Relaxed structures from a DFT study of W on Al's site in InAlP2 (P-4m2)

They can include metastable forms and reference structures, such as a clean host or a free molecule. Learned potentials proposed many of the starting structures, and made any amorphous part.

A periodic cell (Al11In12P24W, charge -2, net moment 1 μB), relaxed in DD-RSH-CAM with forces of up to 0.16 eV/Å left:
48
Lattice="-4.0164 -8.0328 -5.6938 4.0164 -8.0328 5.6938 -8.0328 4.0164 5.6938" pbc="T T T"
Al -6.026 -6.056 -2.884
Al -2.005 -10.005 -2.816
P -2.031 -12.048 -1.573
P -2.021 -7.936 -1.627
P -6.009 -4.061 -1.584
P -2.02 -4.132 -1.632
P -6.018 -8.041 -1.546
In -0.039 -12.089 0.009
In -3.967 -8.065 -0.028
In -0.06 -8.057 -0.041
In -8 -4.028 -0.016
In -3.97 -4.021 -0.035
In -0.06 -3.988 -0.045
P -0.011 -10.052 1.539
P -4.014 -6.044 1.533
P 0.002 -6.025 1.513
P -7.935 -2.022 1.525
P 0.002 -14.064 1.579
P -4.035 -10.063 1.576
P -8.026 -6.033 1.559
P -3.972 -2.027 1.567
P 0.02 -2.008 1.556
W -9.972 -2.021 2.705
Al -2.009 -10.073 2.844
Al -6.008 -6.041 2.847
Al -2 -6.037 2.815
Al 1.979 -6.036 2.84
Al -5.974 -2.011 2.842
Al -6.036 -10.069 2.869
Al 1.98 -10.098 2.872
Al -1.974 -2.007 2.851
P 1.984 -8.056 4.117
P -6.038 -8.05 4.145
P -2.006 -8.042 4.114
P -6.028 -4.026 4.136
P -2.008 -4.033 4.129
P -6.029 -0.004 4.148
P -6.043 -12.075 4.162
In -0.011 -8.062 5.696
In -4.012 -8.05 5.692
In 3.975 -8.011 5.707
In -4.023 -4.037 5.692
In -0.008 -4.03 5.702
In -4.014 -0.002 5.694
P -4.044 -6.036 7.249
P -0.039 -6.044 7.243
P -4.027 -2.022 7.251
Al -2.037 -6.033 8.546

A periodic cell (Al11In12P24W, charge -3), relaxed in DD-RSH-CAM with forces of up to 0.14 eV/Å left:
48
Lattice="-4.0164 -8.0328 -5.6938 4.0164 -8.0328 5.6938 -8.0328 4.0164 5.6938" pbc="T T T"
Al -5.955 -6.051 -2.912
Al -2.02 -9.969 -2.816
P -2.003 -7.868 -1.686
P -2.011 -4.191 -1.704
P -2.059 -12.028 -1.579
P -6.019 -4.081 -1.57
P -5.989 -8.021 -1.534
In -3.937 -3.994 -0.052
In -0.105 -3.994 -0.053
In -0.077 -12.124 0.017
In -3.915 -8.067 -0.026
In -8.01 -8.033 0.009
In -0.103 -8.046 -0.035
In -8.066 -4.082 -0.048
P -7.742 -2.047 1.415
P -0.044 -10.059 1.529
P -4.011 -6.027 1.534
P -0.019 -6.018 1.528
P 0.019 -1.998 1.539
P 0.131 -14.056 1.603
P -4.045 -10.064 1.6
P -8.031 -6.042 1.572
P -3.951 -2.023 1.606
W -9.759 -2.019 2.587
Al -6 -6.031 2.848
Al -2.018 -6.04 2.835
Al -6.054 -10.073 2.869
Al -2.025 -10.08 2.875
Al 1.945 -10.124 2.87
Al 1.952 -6.036 2.86
Al -5.925 -2.015 2.912
Al -1.953 -1.99 2.868
P -6.096 -12.089 4.139
P 1.942 -8.075 4.119
P -6.098 -8.046 4.114
P -2.068 -8.041 4.144
P -2.013 -4.026 4.139
P -6.032 -4.033 4.17
P -6.03 0.004 4.175
In -0.057 -8.084 5.702
In -4.13 -8.029 5.708
In 3.935 -7.967 5.713
In -4.021 -4.041 5.714
In -0.021 -4.028 5.72
P -0.014 -6.058 7.246
P -4.056 -6.032 7.27
P -4.05 -2.02 7.266
Al -2.026 -6.045 8.543

A periodic cell (Al11In12P24W, charge -1, net moment 2 μB), relaxed in DD-RSH-CAM with forces of up to 0.15 eV/Å left:
48
Lattice="-4.0164 -8.0328 -5.6938 4.0164 -8.0328 5.6938 -8.0328 4.0164 5.6938" pbc="T T T"
Al -1.998 -10.004 -2.815
Al -6.1 -6.032 -2.843
P -2.014 -12.042 -1.558
P -2.01 -7.939 -1.602
P -2.012 -4.106 -1.613
P -6.03 -4.024 -1.555
P -6.028 -8.035 -1.544
In -4.016 -12.05 0.011
In -0.016 -12.057 0.01
In -8.031 -8.022 0.016
In -3.985 -8.035 -0.024
In -0.029 -8.032 -0.027
In -8.013 -4.003 0.024
In -3.984 -4.025 -0.025
In -0.037 -4.004 -0.028
In -0.02 0.006 0.014
P -0.012 -10.04 1.549
P -4.009 -6.03 1.547
P 0.003 -6.019 1.534
P -3.953 -2.018 1.55
P -0.108 -14.056 1.571
P -4.03 -10.039 1.561
P -8.018 -6.021 1.572
P -7.928 -1.995 1.579
P 0.028 -2.009 1.557
W -10.042 -2.01 2.679
Al -2.016 -10.051 2.847
Al -1.999 -6.022 2.837
Al 1.993 -6.024 2.85
Al 1.982 -10.07 2.876
Al -6.029 -10.043 2.866
Al -6.004 -6.026 2.859
Al -5.943 -2.002 2.851
Al -1.967 -2.003 2.85
P -2.005 -8.032 4.131
P 1.997 -8.037 4.134
P -6.015 -4.014 4.145
P -2.003 -4.016 4.141
P -6.026 -12.042 4.171
P -6.023 -8.036 4.16
P -6.023 0.003 4.154
In -3.999 -8.031 5.709
In -0.002 -8.037 5.703
In -4.013 -4.02 5.704
P -4.044 -6.02 7.261
P -0.072 -6.024 7.253
P -4.022 -2.007 7.259
Al -2.05 -6.018 8.568

A periodic cell (Al11In12P24W, charge -1), relaxed in DD-RSH-CAM:
48
Lattice="-4.0164 -8.0328 -5.6938 4.0164 -8.0328 5.6938 -8.0328 4.0164 5.6938" pbc="T T T"
Al -6.026 -6.034 -2.866
Al -2.004 -10.027 -2.838
P -2.016 -12.045 -1.565
P -6.03 -8.035 -1.55
P -2.014 -7.99 -1.593
P -2.017 -4.056 -1.596
P -6.023 -4.032 -1.567
In -0.013 -16.05 0.002
In -0.015 -12.058 0.004
In -4.017 -12.044 0.003
In -8.031 -8.028 0.011
In -3.999 -8.047 -0.009
In -0.023 -8.044 -0.016
In -8.008 -3.998 0.013
In -3.999 -4.007 -0.014
In -0.028 -3.989 -0.015
P -4.013 -6.028 1.541
P 0.003 -6.018 1.531
P 0.011 -14.054 1.564
P -4.025 -10.044 1.572
P -0.006 -10.041 1.55
P -8.023 -6.021 1.559
P -8.043 -2.004 1.582
P -4.008 -2.008 1.561
P 0.004 -1.995 1.562
Al -6.012 -6.026 2.849
Al -2 -6.025 2.83
Al 1.993 -6.023 2.844
W -10.041 -2.012 2.828
Al -6.017 -2.005 2.843
Al -1.999 -2.006 2.849
Al -6.028 -10.042 2.874
Al -2.007 -10.048 2.85
Al 1.995 -10.049 2.854
P -2.012 -8.028 4.13
P 1.999 -8.034 4.128
P -6.02 -4.017 4.141
P -2.01 -4.022 4.136
P -6.02 -12.054 4.158
P -6.019 -8.027 4.154
P -6.023 0.003 4.151
In -4.004 -8.043 5.714
In -0.004 -8.038 5.693
In -4.018 -4.015 5.702
P -0.015 -6.024 7.244
P -4.018 -6.017 7.258
P -4.017 -2.005 7.263
Al -2.014 -6.023 8.553

A periodic cell (Al11In12P24W, charge -2, net moment 3 μB), relaxed in DD-RSH-CAM:
48
Lattice="-4.0164 -8.0328 -5.6938 4.0164 -8.0328 5.6938 -8.0328 4.0164 5.6938" pbc="T T T"
Al -6.05 -6.027 -2.86
Al -2.007 -9.942 -2.807
P -2.029 -12.009 -1.586
P -1.999 -7.882 -1.583
P -1.988 -4.13 -1.606
P -5.989 -4.029 -1.558
P -6.011 -8.013 -1.525
In -4.012 -12.044 0.005
In -8.04 -8.001 0.005
In -3.953 -8.024 -0.003
In -0.054 -8.02 0.007
In -8.013 -3.983 -0.019
In -3.942 -4.008 -0.014
In -0.053 -3.97 -0.001
P -0.094 -14.055 1.499
P -0.005 -10.063 1.538
P 0.002 -5.995 1.547
P -7.947 -1.985 1.519
P -4.02 -10.045 1.57
P -8.034 -5.99 1.557
P -4.01 -6.012 1.561
P -3.961 -1.996 1.567
P 0.027 -1.96 1.565
W -10.05 -1.997 2.648
Al -1.996 -10.056 2.845
Al -6.03 -10.041 2.848
Al -6.02 -5.999 2.847
Al -1.994 -6.011 2.838
Al -5.983 -1.985 2.834
Al 1.983 -10.11 2.866
Al 1.987 -6.012 2.857
Al -1.967 -1.976 2.858
P -6.03 -12.047 4.133
P 1.985 -8.051 4.099
P -6.033 -8.023 4.12
P -1.989 -8.025 4.115
P -6.048 -3.991 4.145
P -2.009 -4 4.142
P -6.043 0.013 4.152
In -8.048 -8.046 5.67
In -4.014 -8.036 5.671
In 0.007 -8.033 5.694
In 3.996 -8.017 5.668
In -4.034 -4.009 5.691
P -4.046 -6.024 7.234
P -0.048 -6.021 7.25
P -4.03 -1.995 7.249
Al -2.048 -6.023 8.539

A periodic cell (Al11In12P24W, charge -2, net moment 1 μB), relaxed in DD-RSH-CAM with forces of up to 0.12 eV/Å left:
48
Lattice="-4.0164 -8.0328 -5.6938 4.0164 -8.0328 5.6938 -8.0328 4.0164 5.6938" pbc="T T T"
Al -6.049 -6.027 -2.873
Al -2.003 -9.984 -2.819
P -2.019 -12.026 -1.574
P -6.03 -8.018 -1.552
P -2.015 -7.923 -1.628
P -2.012 -4.099 -1.633
P -6.016 -4.029 -1.58
In -0.022 -16.03 0.013
In -0.028 -12.055 0.009
In -4.016 -12.039 0.004
In -8.035 -8.007 0.001
In -3.975 -8.035 -0.038
In -0.046 -8.034 -0.044
In -7.992 -3.985 0.004
In -3.969 -3.998 -0.039
In -0.047 -3.965 -0.045
P -0.003 -10.026 1.546
P -4.008 -6.019 1.535
P 0.005 -6.001 1.515
P -0.042 -14.042 1.575
P -4.03 -10.036 1.567
P -8.023 -6.01 1.559
P -7.985 -1.993 1.569
P -3.977 -2.002 1.561
P 0.018 -1.984 1.562
W -10.029 -2.001 2.722
Al -2.005 -10.049 2.84
Al -6.006 -6.014 2.842
Al -1.995 -6.013 2.822
Al 1.984 -6.012 2.84
Al -5.992 -1.987 2.829
Al -1.98 -1.985 2.849
Al 1.989 -10.069 2.872
Al -6.032 -10.038 2.864
P -6.026 -8.022 4.146
P -2.002 -8.023 4.118
P 2 -8.029 4.12
P -6.021 -4.001 4.128
P -2.006 -4.009 4.133
P -6.026 0.017 4.14
P -6.028 -12.042 4.157
In -3.997 -8.037 5.704
In 0.001 -8.034 5.696
In -4.026 -4.008 5.691
P -4.038 -6.007 7.247
P -0.049 -6.016 7.244
P -4.024 -1.994 7.252
Al -2.041 -6.008 8.548

A periodic cell (Al11In12P24W, net moment 3 μB), relaxed in DD-RSH-CAM:
48
Lattice="-4.0164 -8.0328 -5.6938 4.0164 -8.0328 5.6938 -8.0328 4.0164 5.6938" pbc="T T T"
Al -6.124 -6.029 -2.831
P -6.034 -8.04 -1.556
P -2.016 -8.013 -1.584
P -6.038 -4.015 -1.557
P -2.005 -4.037 -1.59
P -2.012 -12.051 -1.55
In -0.009 -12.053 0.009
In -4.022 -12.045 0.006
In -8.026 -8.03 0.014
In -4.02 -8.034 -0.016
In -8.023 -4.002 0.022
In -4.014 -4.028 -0.02
In -0.014 0.005 0.01
P -0.018 -10.037 1.545
P -4.012 -6.03 1.543
P 0.002 -6.027 1.537
P -3.955 -2.02 1.538
P 0.018 -2.012 1.546
P -0.117 -14.057 1.597
P -4.027 -10.035 1.554
P -8.015 -6.021 1.563
P -7.92 -1.993 1.601
W -10.043 -2.01 2.739
Al -2.021 -10.04 2.846
Al 1.989 -10.03 2.839
Al -10.031 -6.032 2.84
Al -2.003 -6.025 2.837
Al 2.002 -6.025 2.842
Al -1.976 -2.015 2.848
Al -6.027 -10.038 2.86
Al -6.006 -6.029 2.858
Al -5.924 -2.004 2.863
P -2.01 -8.031 4.134
P 1.999 -8.028 4.144
P -6.007 -4.017 4.14
P -2.004 -4.022 4.137
P -6.013 0.005 4.147
P -6.027 -12.035 4.168
P -6.023 -8.037 4.16
In -4.003 -8.026 5.705
In -0.008 -8.034 5.701
In -8.033 -4.015 5.668
In -4.005 -4.015 5.701
In -8.033 -0.002 5.675
P -0.07 -6.019 7.244
P -4.034 -6.019 7.255
P -4.017 -2.007 7.256
Al -2.042 -6.013 8.566
